Computed values

When adsorbed C atom on O-precovered Mo(110), O precoverage 10.7 × 10¹⁴ cm⁻² (1.12 nm² of surface per periodic cell) is calculated with RPBE//rev-vdW-DF2 (remark: the same calculation in rev-vdW-DF2 missed its lab check on clean surfaces; the layer has a lower arrangement that the search missed), the formation energy (against CH4(g) and H2(g)) is 1.47 eV and the change in adsorption energy from the clean surface (positive if weaker) is 0.19 eV.
When the reaction [C2H5O]* + MoO2Cl2 → Cl* + [C2H5O]MoO2Cl at a full inhibitor layer of ethanol (bound by EtOH + OH* → C2H5O* + H2O; 4.5 per nm²) on hydroxylated m-ZrO2(-111) with 4.5 bridging OH/nm² (10 Pa gas pressure, 1.33 nm² cell) is calculated with transition-state theory on rev-vdW-DF2//r2SCAN+rVV10 (remark: not checked against measurements; no saddle was found; the products lie above the transition state; with estimated vibrations), the log10 of the reaction probability per collision (400 °C) is -0.1.
We ran HSE06-D3(BJ)//r2SCAN+rVV10 on a neutral C atom on Si's site in clean Si(001)-2×1, strained by −3.0% in its plane (calculated in a cell of 2.22 square nanometers) (remark: includes a rearrangement of the surface; its k-points omit Γ, so the gap may be too wide) and found that its calculated gap of the thin slab with its surface states (with C in the third atomic layer (under a dimer row)) is 1.09 eV, its highest occupied level of the slab (with C in the third atomic layer (under a dimer row), relative to vacuum) is -5.44 eV, its lowest unoccupied level of the slab (with C in the third atomic layer (under a dimer row), relative to vacuum) is -4.35 eV, its calculated gap of the thin slab with its surface states (with C in the ninth atomic layer) is 1.06 eV, its highest occupied level of the slab (with C in the ninth atomic layer, relative to vacuum) is -5.44 eV and its lowest unoccupied level of the slab (with C in the ninth atomic layer, relative to vacuum) is -4.38 eV.
When gallium-site sodium in GaN (gallium mononitride) (charge -1, spin 1/2, about Cs symmetry, nucleus: N with 3 Ga at 1.94 to 1.95 Å and 1 Na at 2.26 Å, with the most spin) is calculated with r2SCAN on HSE06 geometries, the quadrupole coupling eQVzz/h of ¹⁴N is 3.22 MHz and the net spin on the atom (in its Voronoi cell) is 0.696 electrons.
We ran rev-vdW-DF2 on TiBr2 adsorbed on Al-terminated γ-TiAl(110) and found that its shortest bond from adsorbate Ti to surface Ti is 2.62 Å, its shortest bond from adsorbate Ti to surface Al is 2.83 Å, its shortest bond from adsorbate Br to surface Al is 2.67 Å and its Ti-Br bond length within the adsorbate is 2.49 Å.
When the reaction Mo((CH3)3CN)2(N(CH3)2)(NH)* → Mo((CH3)3CN)2(HN(CH3)2)N* on Mo/N-terminated β-Mo2N(001) is calculated with harmonic transition-state theory on r2SCAN+rVV10//rev-vdW-DF2 (remark: the same calculation in rev-vdW-DF2 missed its lab check on barriers; the program warned about an electronic state; a much lower path may exist), the log10 of the forward rate constant in s⁻¹ (200 °C) is -8.8, the log10 of the forward rate constant in s⁻¹ (300 °C) is -4.9, the log10 of the forward rate constant in s⁻¹ (400 °C) is -2.1 and the log10 of the backward rate constant in s⁻¹ (300 °C) is 7.2.
We ran HSE06-D3(BJ)//r2SCAN+rVV10 on the reaction O-H* + HfCl4 → O-HfCl3* + HCl at a full inhibitor layer of ethanol (bound by EtOH + OH* → C2H5O* + H2O; 5.4 per nm²) on amorphous Al2O3 with 7.2 OH per nm² (1.11 nm² cell) (remark: not checked against measurements; one patch of a glass that a learned potential made; the slab has a lower form) and found that its transition-state energy (relative to the separated reactants) is 0.03 eV, its activation barrier (from the adsorbed state) is 1.05 eV, its shift of the transition-state energy by the inhibitor (inhibited less uninhibited surface, each at its best site) is 1.91 eV, its reaction energy (from the separated reactants to the adsorbed products) is -0.03 eV and its reaction energy (from the separated reactants to the separated products) is -0.10 eV.
When interstitial-type H defect near the boundary of non-crystalline Al2O3 on non-crystalline InGa3Zn2O8 (d = 1.9 Å from interface 1 into a-Al2O3, bonding: 1 O (q = +1), 1 Ga (q = -1)) is calculated with HISS (remark: one site in one model; one charge is only metastable; its depth differs with its charge; the same calculation in HSE06 missed its lab check), the transition level above valence band of amorphous InGa3Zn2O8 (+1/-1) is 4.09 eV.
We ran ωB97M-V/SMD//B3LYP-D4 with 12 explicit outer waters plus a DLPNO-CCSD(T) correction found without them on the aqueous half-reaction [Pt(OH)2(H2O)4]²⁺ + 2 H⁺ + 2 e⁻ ⇌ [Pt(H2O)4]²⁺ + 2 H2O (remark: the method's mean absolute error on like measurements is 0.09 V) and found that its standard reduction potential vs SHE is 1.01 V.
When a Ga atom (bonded to 4 O; 3.57 Å from the defect) at an O vacancy holding one H (charge +1; as H on metal; the missing O was bonded to 2 Ga and 2 Zn; nearest metals Zn at 1.8 Å, Zn at 2.0 Å, Ga at 2.5 Å, Zn at 3.0 Å and Ga at 3.0 Å) in a-GaZnO (Ga:Zn = 1:1) is calculated with r2SCAN (remark: not checked against measurements; a learned potential made the glass; without the cell's charged background, about 0.2 eV higher per unit of positive charge; with the core hole its sign may differ), the initial-state Ga 1s binding-energy shift (relative to its element's mean in the defect-free film) is -0.01 eV and the initial-state Ga 1s binding-energy shift (relative to the same atom without the defect) is -0.10 eV.
When an isolated pair of neutral Si and Ba atoms (lowest electronic state found, head-on collision, by centre-of-mass energy) is calculated with scalar-relativistic PBE0 (remark: not checked against measurements), the distance of closest approach (at 1 eV) is 2.045 Å, the distance of closest approach (at 3 eV) is 1.907 Å, the distance of closest approach (at 10 eV) is 1.680 Å, the distance of closest approach (at 30 eV) is 1.428 Å, the distance of closest approach (at 100 eV) is 1.118 Å and the distance of closest approach (at 300 eV) is 0.816 Å.
When an O atom (bonded to 2 In and 1 Zn; 3.00 Å from the defect) at an O vacancy (charge +2; the missing O was bonded to 1 In, 1 Ga and 2 Zn; nearest metals In at 2.4 Å, Zn at 2.5 Å, Zn at 2.8 Å, Ga at 3.0 Å and Ga at 3.3 Å) in amorphous In-Ga-Zn-O (In:Ga:Zn = 1:3:2) is calculated with r2SCAN (remark: not checked against measurements; a learned potential made the glass; without the cell's charged background, about 0.2 eV higher per unit of positive charge; with the core hole its sign may differ), the initial-state O 1s binding-energy shift (relative to its element's mean in the defect-free film) is -0.72 eV and the initial-state O 1s binding-energy shift (relative to the same atom without the defect) is 0.26 eV.
When dissociative electron capture by gaseous WCl3(OH) to give WCl2(OH)⁻ and atomic chlorine is calculated with PBE0-D3(BJ)//ωB97X-D3(BJ) (remark: not checked against measurements; a ground state's spin is unsure), the thermochemical threshold energy at 0 K is 2.66 eV.
When the Al(CH3)2 + HCl abstraction channel of the gas-phase Cl + AlH(CH3)2 reaction is calculated with collision theory for hard spheres 5 Å across (remark: not checked against measurements; no saddle was found, and the real rate may be far lower; one step's saddle wasn't found in DFT; the pair may be trapped as a complex), the log10 of an upper bound on the rate constant in cm³ molecule⁻¹ s⁻¹ (100 °C, high-pressure limit) is -9.3, the log10 of an upper bound on the rate constant in cm³ molecule⁻¹ s⁻¹ (200 °C, high-pressure limit) is -9.3, the log10 of an upper bound on the rate constant in cm³ molecule⁻¹ s⁻¹ (300 °C, high-pressure limit) is -9.2 and the log10 of an upper bound on the rate constant in cm³ molecule⁻¹ s⁻¹ (400 °C, high-pressure limit) is -9.2.
We ran DD-r2SCAN on a sodium interstitial in α-quartz silicon(IV) oxide (M_tot = 0 μ_B at q = +1, M_tot = 1 μ_B at q = 0) (remark: one charge is never the lowest (negative U); from an extrapolated curve; such values missed their lab check) and found that its relaxation energy (charge 0, from the geometry of charge +1) is 3.55 eV.
When CH3C(O)NC adsorbed on the Ru(0001) surface is calculated with RPBE//rev-vdW-DF2 (remark: the same calculation in rev-vdW-DF2 missed its lab check), the formation energy (against CH4(g), NH3(g), H2O(g) and H2(g)) is 4.35 eV.